| Formula | Symmetry | Case | Functional | Remark | Result |
|---|---|---|---|---|---|
| Si0.5Ge0.5(100)-(2×1), with one H on each dimer atom | - | O atom (in C2H5O; bonded to C, and to Si of the surface) of reacted MeCHO (turned into C2H5O (with H from the slab, on Si)), coverage 0.82 per nm² | r²SCAN+rVV10 | one random arrangement of the alloy; other products may be lower | d(O–C) 1.43 angstrom; distance from adsorbate O to the bonded surface Si atom 1.65 angstrom; Δz above the uppermost heavy atom of the adsorbate-free surface 1.5 angstrom |
| CH$_3$NHCH on the (111) surface of nickel | - | - | rev-vdW-DF2 | this method missed its lab check | formation energy w.r.t. CH$_4$(g) + NH$_3$(g) + H$_2$(g) 1.74 eV |
| 3-layer stack of InSe in AbbA BccB AbbA stacking | - | stacking read from the bottom up, capitals denote anions, perpendicular displacement field D/ε0, positive from bottom to top, ions clamped, steps taken as upper minus lower vacuum with the bare field's potential drop subtracted | DFT (LDA) | not checked against measurements | potential jump in a -2 V/nm applied perpendicular field -4383.7 mV; potential jump in a -1 V/nm applied perpendicular field -2190.9 mV; potential jump in a -0.4 V/nm applied perpendicular field -876.3 mV; potential jump in a 0 V/nm applied perpendicular field 0.0 mV; potential jump in a 0.4 V/nm applied perpendicular field 876.3 mV; potential jump in a 1 V/nm applied perpendicular field 2190.8 mV |
| macedonite (PbTiO$_3$) | - | Pb-site Zn (Zn$_{Pb}$) | r²SCAN with HSE06 band edges | - | highest stable charge state 1 e; lowest stable defect charge state 0.00 e |
| pseudomorphic In$_{0.5}$Ga$_{0.5}$P layer on a GaAs(001) substrate | - | mean line of the regular P atoms inside the In0.5Ga0.5P in a stack | PBEsol on HSE06 geometries | one small model of the interface; the alloy is an ordered stand-in | σ(ΔE$_B$) over atoms for P 2p (initial state) 0.00 eV |
| gas-phase reaction Al(Me-amd)(CH3)2 → AlH(CH3)2 + CH3NC(CH3)NCH2 | - | Me-amd: N,N'-dimethylacetamidinate | transition-state theory on PBE0-D3(BJ)//ωB97M-V with Lindemann falloff | the same calculation in ωB97M-V missed its lab check on main-group rates; the saddle lies below the separated products; a bond opens before this saddle, over an unknown barrier | decadic logarithm of the maximum rate coefficient in s⁻¹ at 300 °C in 100 Pa of N$_2$ -10.4 |
| isolated slab with 6 metal-atom layers built from bulk ferroelectric Pca21 ZrO$_2$ in the (001) orientation | - | polar axis c, 1×2 cell, with 2 × (OH⁻ added on the positive face and H⁺ added on the negative face), doped with 1 Ti for Zr per 53 Å² cell, dopants in the middle layers | r²SCAN+rVV10 | not checked against measurements | average ECN of Ti 5.0; average nearest-neighbor bond length of Ti 1.965 angstrom; average q$_{Bader}$(Ti) 2.32 e; average bond vector change in regions remote from the dopants 0.02 angstrom |
| NH$_2$/NH-terminated amorphous Si$_3$N$_4$ (4.3 NH$_2$/nm², 4.3 NH/nm²) | - | reaction C2H3O2* + H* → AcOH at a full inhibitor layer of acetic acid (bound by AcOH + NH2* → C2H3O2* + NH3; 4.3 per nm²), in-plane cell area 1.16 nm² | transition-state theory on r²SCAN+rVV10 | this method missed its lab check on layers' densities and losses; a higher saddle may lie on the way; its edge-sharing tetrahedra may be unusually reactive; one patch of a glass that a learned potential made; the saddle may be that of another motion; the slab has a lower form | Arrhenius E$_a$,fwd at 250 °C 2.14 eV; log10 of the forward-reaction A-factor (in 1/s) at 250 °C 12.5; log10 of the forward rate coefficient in s⁻¹ at 250 °C -8.0; common logarithm of the rate coefficient for the reverse process (per second) at 250 °C 10.8 |
| B inserted interstitially at a Σ3 symmetric tilt grain boundary in BCC Mo (boundary plane (111), tilt axis [1$\bar{1}$0]) | - | GB area per B atom 0.17 nm², pulled perpendicular to the GB at 0 K with Poisson contraction suppressed, GBs spaced 14 Å apart in a 30-site bicrystal of minimum transverse size 4.5 Å | DFT-r2SCAN | - | mean lateral stress (at the highest normal stress, tension positive) 23.8 GPa; shear stress on the boundary plane (at the highest normal stress) 0.0 GPa |
| gas-phase ligand exchange Ru(C2H5)Cp(CO)2 + AlH3 → RuH(C2H5)(CO)2 + AlH2Cp | - | - | PBE0-D3(BJ)//ωB97X-D3(BJ) (ωB97X-V for some structures) | not checked against measurements | reaction enthalpy ΔH$_r$ (298 K) 92.0 kJ mol⁻¹ |
| otherwise H-covered Si(110) | - | band of the symmetric Si-H stretch of SiH2 bonded to C and Si (one mode per cell) at the reacting site before the step SiH2CH3* → SiH* + CH4(g) (at two bonded surface atoms (Si-SiH2CH3 and Si-H)), 1.3 nm² cell | rev-vdW-DF2 | - | mean length of the bonds involved in the stretch 1.497 angstrom |
| a-HfO$_2$ surface at a coverage of 6.7 OH/nm² | - | band of the O-H stretch of OH bonded to two Hf (the 3rd highest in wavenumber of 3 such; one mode per cell), 1.2 nm² per periodic cell | DFT-PBEsol | one small patch, and a learned potential made the glass | mean length of the bonds involved in the stretch 0.977 angstrom |
| InGaZnO$_4$ | P2/m | O-site N next to Zn-site Al (N$_{O}$–Al$_{Zn}$), Ga and Zn ordered in rows, charge 0, on the O site with 2 Ga at 1.89 to 1.90 Å and 2 Zn at 1.99 to 2.34 Å, atom: Ga with 1 N at 1.89 Å and 3 O at 1.89 to 1.90 Å, 1.9 Å from the defect | PBEsol ΔSCF on r²SCAN geometries | such values missed their lab check, which had only other elements | Ga 2p binding energy shift with respect to the pristine bulk -0.26 eV |
| GaP | - | diffusion of Ga-site Ge via Ga vacancies, path: the lowest for long-range travel, charge -2 | DFT-HSE06 | not checked against measurements | diffusion energy barrier 2.41 eV; pressure derivative of the migration barrier, dE_m/dP -0.3 Å3; minimum ∂E$_m$/∂ε$_{biax}$ over orientations, (001) plane, tensile strain positive -52 meV/%; biaxial strain sensitivity of the activation energy for migration, (001) plane, tension positive, signed maximum over orientations 111 meV/%; lowest (signed) strain coefficient of the migration energy among orientations, under uniaxial tension along [110] -32 meV/%; maximum strain derivative of the migration barrier over orientations, uniaxial stress along [110] (tensile strain positive) 66 meV/% |
| pre-reactive complex for gas-phase ligand exchange between AlH(CH$_3$)$_2$ and Zn(C$_2$H$_5$)$_2$ to form AlH(C$_2$H$_5$)(CH$_3$) and Zn(C$_2$H$_5$)(CH$_3$) | - | spin singlet | ωB97M-V//ωB97X-D3(BJ) | not checked against measurements | enthalpy minus the summed enthalpies of the isolated reactants, all at 298 K -86.2 kJ mol⁻¹ |
| monoclinic (P21/c) Hf0.5Zr0.5O2 with Al on 3.12% of the cation sites, Ga on 3.12% of the cation sites and compensating vacancies on 1.56% of the O sites | - | stress-free, one quasi-random Hf15Zr15AlGaO63 cell | DFT-PBEsol | not checked against measurements | orientationally averaged ε$_∞$ 5.03 |
| the reaction SiCl3OC(CH3)(CHC(CH3)(O))* → SiCl2OC(CH3)(CHC(CH3)(O))* + Cl* on Si-terminated IrSi(011) (axes b < a < c) | - | - | RPBE//rev-vdW-DF2 | a lower, chelated state may have been missed | energy barrier for the surface reaction from the adsorbed initial state 0.97 eV |
| aqueous-phase scission of the gallium–nitrogen bond in Ga(OH)$_2$(H$_2$O)-NHGa(OH)$_2$(H$_2$O) (a molecular model for GaN) by the Cl⁻ ion | - | 1 M etchant, 3 more waters treated explicitly, direct channel with no intermediate adduct, distinct from the lowest-lying path found | r²SCAN-D4/SMD//B3LYP-D4 | this method missed its lab check; the metal has fewer neighbors than in many solids, so may react far more easily than its film; the metal may hold too few waters; ωB97M-V's barriers on metals are below measured ones; forms with a further bridge, which can be much lower, were left out | Gibbs free energy barrier at 25 °C (largest rise from the reactants or any preceding minimum) 51.9 kJ mol⁻¹ |
| layered hexagonal (held flat) GaN with Y on 16.7% of the cation sites | - | clamped to the wurtzite phase's (0001) plane at +3% biaxial strain, one quasi-random Ga40Y8N48 cell | DFT-PBEsol | not checked against measurements | energy relative to the wz film 297.6 meV per formula unit |
| molybdenum cluster (n = 2) on a monolayer MoTe$_2$ support | - | lowest-energy geometry found, no chemical reaction with the support | rev-vdW-DF2 | the same calculation in r2SCAN+rVV10 missed its lab check; an atom lies within the surface; includes the cost of raising sunken adatoms to the surface; rests on an intact structure that is metastable against reacting with the surface | energy per atom to break the cluster up completely into isolated adatoms on the surface -1.05 eV; energy to remove one atom from the cluster as an isolated adatom -2.11 eV |
| SiC | F$\bar{4}$3m | antiphase domain boundary on (110), rigidly shifted along the boundary plane from the ideal structure, periodicity 30 Å | HSE06 on r²SCAN geometries | not checked against measurements; a shift away from the gap comes only from the repetition; not converged with the faults' spacing | theoretical narrowing of the energy gap E$_g$ 0.840 eV; valence band edge shift with respect to the perfect crystal 0.866 eV; conduction-band-edge shift with respect to the defect-free crystal, ΔE$_{CBM}$ 0.025 eV |
| Ru | P6$_3$/mmc | N$_{i}$ migration | RPBE on rescaled r²SCAN geometries | the same calculation in r2SCAN missed its lab check on diffusivities | migration energy for three-dimensional diffusion excluding zero-point energy 1.11 eV; activation energy for three-dimensional migration including r2SCAN zero-point energy 1.11 eV |
| gaseous RuMe4⁺ | - | cation of: tetramethylruthenium | ωB97M-V//ωB97X-D3(BJ) | - | ground state multiplicity M 2 |
| clean (001) surface of C54-type TiSi$_2$ | - | (dimethylamino)trimethylsilane adsorbed, in-plane cell area 1.57 nm² | transition-state theory on rev-vdW-DF2//r²SCAN+rVV10 | not checked against measurements; includes a rearrangement of the surface; the slab has a lower form | Arrhenius activation energy E$_a$,des for desorption of the intact molecule, T = 250 °C 0.91 eV; log10 of the molecular desorption rate constant in s⁻¹ at 150 °C 8.4; log10 of the molecular desorption rate constant in s⁻¹ at 250 °C 10.5; log10 of the molecular desorption rate constant in s⁻¹ at 350 °C 11.9; log10 of the molecular desorption rate constant in s⁻¹ at 450 °C 12.8 |